Computed values

Al<sub>2</sub>CO(110) surface in I-42d, 6.2 Å film | LAK | EA: 3.64 eV
Cs2RuO2Cl4 in I4/mmm, (100) surface, 7.2 Å film | HISS+SOC | EA: 4.36 eV
ZnHgBeS<sub>3</sub>(100) surface in Imm2, 7.4 Å film | DFT-PBEsol | EA: 4.13 eV
ordered Si<sub>0.5</sub>Sn<sub>0.5</sub>(001) surface in P4<sub>3</sub>22, 5.9 Å film, hydrogen-capped | DFT-PBEsol | EA: 3.36 eV